Simulation summary

Cr2Mn(0001) [No. 164], 12.2 Å thick layer; DFT-PBEsol (remark: doubtful); work function 4.1 eV
Zr3Se2(100) [No. 139], 7.3 Å thick layer; hybrid DFT (HSE06); work function 3.5 eV
TaCoNi2(100) [No. 119], 9.1 Å thick layer; DFT (r2SCAN); work function 4.5 eV
marcasite-type NiSe2 [Pnnm], (100) surface, 4.8 Å film; DFT (LDA); work function 4.9 eV
Sc4PtNi3(11-20) [No. 166], 6.7 Å thick layer; HSE12s; work function 3.6 eV
α-UB2C(001), 8.1 Å thick layer; SG4; work function 4.4 eV
BaVSn2F8(010) [No. 2], 16.5 Å thick layer; DFT-PBEsol; work function 2.6 eV
MoVS4, substitutional arsenic on the sulfur site (next to 2 Mo and 1 V) in a sheet, substituted fraction x = 1/24; DFT (r2SCAN); work function 6.1 eV
PtCu3(100) [No. 139], 3.7 Å thick layer; DFT (r2SCAN); work function 4.9 eV
Y2Ni2Sn, slab model of the (100) surface, thickness ≈ 7 Å, indices referred to the ordered cell, Pt substituted for the outermost Ni; BEEF-vdW; work function 3.4 eV
Li, slab model of the (0001) surface, t ≈ 15 Å, outermost Li atoms replaced with Mg; AM05; work function 3.3 eV
ScZr2N3(10-10) [No. 164], 11.1 Å thick layer; TM; work function 4.0 eV
YAg8(110) [No. 139], 12.4 Å thick layer; r2SCAN+D3(BJ); work function 4.1 eV
Cr2B, (010) film, about 7 Å thick; DFT (r2SCAN); work function 3.9 eV
Sc6PtSe5(010) [No. 12], 11.5 Å thick layer; DFT-PBEsol; work function 3.1 eV
Zr3Ir2PdAl3(10-10) [No. 189], 12.3 Å thick layer; DFT-PBEsol; work function 4.0 eV